Within GFN1-xTB (tight binding), In<sub>3</sub>Ga<sub>3</sub>P<sub>5</sub>As (space group P3m1) (+1.5% shear strain between [1-100] and [0001]) is found to have a total energy per atom referenced to zero strain of 0.359 meV atom⁻¹ and a shear stress of 0.309 GPa.
HfSi3C2Ge2 (space group Cmm2) was studied in DFT-PBEsol, where its computed energy band gap equals 0.00 eV.
Within SCAN, PbGdV2O5 (space group P4/mmm, #123) is found to have a computed energy band gap of 0.00 eV.
Within DFT-PBE, tantalum pentoxide (space group Cmmm) (+3% biaxial strain in the (001) plane) is found to have an a-axis length of 3.987 angstrom, a b of 13.54 angstrom, a lattice parameter c of 3.878 angstrom, a density of 7.008 g/cm3, a mean nearest-neighbor separation of 1.979 angstrom and a min. O–1NN distance of 1.940 angstrom. Measurements on unstrained Ta2O5 (α, tetragonal) find a density of 8.53 g/cm³ (X-ray).
Within PW91, InAlO<sub>3</sub> (space group P6<sub>3</sub>/mmc) (at 3 GPa) is found to have a computed smallest direct gap of 2.817 eV.
MoFe2Al (space group I4/mmm) (-1.5% biaxial strain in the (001) plane) was studied in DFT-PBE, where its a-axis length equals 4.130 angstrom, its lattice parameter c equals 5.828 angstrom, its density equals 7.836 g/cm3, its mean nearest-neighbor separation equals 2.528 angstrom, its min. Mo–1NN distance equals 2.528 angstrom and its maximum first-shell Mo–neighbour separation r<sub>max</sub> equals 2.528 angstrom.
Within MS2, LiMnVF<sub>6</sub> (space group P4<sub>2</sub>nm) is found to have a maximum local spin moment of 4.592 μB.
Within DFT-PBE, SrFePbBi (space group I4/mmm) is found to have a density of states within about 0.2 eV of the Fermi energy of 1.059 states/eV per atom and a maximum local spin moment of 2.337 μB.
Within TASK, ScVAs<sub>2</sub>Br<sub>2</sub> (space group Pm) (+1% uniaxial strain along [010]) is found to have a computed energy band gap of 0.93 eV.
W3SnS5Se3 (space group P3m1) (-4.5% uniaxial strain along [11-20]) was studied in PBE+D3(BJ), where its average transverse strain equals 1.026 %.
Within DFT-PBEsol, Ag2NiSn (space group P4/nmm) (+1% biaxial strain in the (110) plane) is found to have a volume per atom of 16.3 A^3/atom.
B2 FeCo (space group Pm-3m) was studied in DFT-PBEsol (remark: without LO-TO splitting), where its highest-frequency Γ mode without LO–TO splitting equals 258 cm-1.
Th2Fe17 (space group R-3m) was studied in DFT-r2SCAN (remark: doubtful: it includes the strain energy of another functional's geometry), where its formation energy equals 0.09 eV/atom.
YInGaN<sub>3</sub> (space group C2/m) was studied in DFT-PBEsol, where its CBM effective mass equals 0.11 m₀.
ordered Ge<sub>0.25</sub>Si<sub>0.75</sub>O<sub>2</sub> (space group C2) (-2.4% uniaxial strain along [100], other dimensions held) was studied in DFT-PBEsol, where its CBM effective mass equals 0.59 m₀.
Within PET-OMat-S (machine-learned potential), LaGa<sub>2</sub> (space group P6/mmm) (+1.5% biaxial strain in the (0001) plane, other dimensions held) is found to have a softest optical mode frequency at q = 0 (negative if unstable) of 44.96 cm-1.
TaMo<sub>3</sub>Se<sub>8</sub> (space group Imm2) (-0.5% biaxial strain in the (010) plane) was studied in PBE+D3(BJ) (remark: doubtful), where its density of states within about 0.4 eV of the Fermi energy equals 0.275 states/eV per atom.
Within PBE+D3, Sn<sub>6</sub>C<sub>5</sub>Ge (space group P3m1) (at 4 GPa) is found to have a volume per atom of 17.6 A^3/atom.
ordered In<sub>0.5</sub>Al<sub>0.5</sub>Sb (space group R3m) (at 2 GPa) was studied in HSE06@PBE, where its computed energy band gap equals 1.08 eV.
Within MACE-MPA-0 (machine-learned potential), ordered Hf<sub>0.5</sub>Zr<sub>0.5</sub>N (space group P4/mmm) is found to have a c<sub>44</sub> of 99.59 GPa, an isotropic Poisson ratio (VRH) of 0.298, a polycrystalline longitudinal sound velocity of 6.463 km s⁻¹, a polycrystalline shear wave velocity of 3.466 km s⁻¹ and a Debye temperature from elastic constants of 504.2 K.
NaCaI3 (space group Pnma) was studied in DFT-PBEsol, where its harmonic mean of the directional hole effective masses equals 1.035 m₀.
Na<sub>2</sub>Mg<sub>2</sub>CTe (space group Pmm2) was studied in DFT-PBEsol (remark: doubtful), where its density of states within about 0.2 eV of the Fermi energy equals 0.050 states/eV per atom.
Within DFT (LDA), KAgBr<sub>2</sub> (space group P-3m1) (-1.5% biaxial strain in the (0001) plane) is found to have a total energy per atom referenced to zero strain of 1.922 meV atom⁻¹ and an average in-plane stress (tensile positive) of -0.770 GPa.
VZn2Ge (space group P4/mmm) was studied in DFT-r2SCAN (remark: doubtful), where its volume per atom equals 14.4 A^3/atom.